Calculated properties

Crystal	Space group	Case	Method	Result
cubic Y₂O₃	-	Al-for-Y substitution adjacent to a N-for-O substitution, Y site (6 × O, 2.25–2.33 Å), q = +3	DFT-r2SCAN	Bader charge of Y (one atom 3.4 Å from the defect's centre) 2.18 e; Bader charge of Y (one atom 3.6 Å from the defect's centre) 2.17 e; Bader charge of O (one atom 3.6 Å from the defect's centre) -1.48 e; Bader charge of Y (mean over 2 atoms 3.7 Å from the defect's centre) 2.21 e; Bader charge of O (one atom 3.9 Å from the defect's centre) -1.46 e; Bader charge of O (one atom 4.1 Å from the defect's centre) -1.48 e
Al₂Pt	Fm3̄m	Y-for-Al substitution	DFT-r2SCAN	Bader charge of Y 1.66 e; magnetic moment of Y 0 μB; relaxation volume 15.0 Å³; shortest Y-Pt distance 2.71 Å; shortest Y-Al distance 3.09 Å